formula	case	theory	remark	⁶⁷Zn C_Q [MHz]	EFG asymmetry parameter η
a-InGaZnO4 obtained at a quenching rate of 270 K ps⁻¹	Zn atom (bonded to 4 O; 2.62 Å from the defect) at interstitial H (charge +1; as a hydroxyl; nearest metals Ga at 2.4 Å, Zn at 2.5 Å, Zn at 2.6 Å, In at 2.9 Å and Zn at 2.9 Å)	r2SCAN	such values missed their lab check; a learned potential made the glass; includes a lasting rearrangement of the glass	38.5	0.32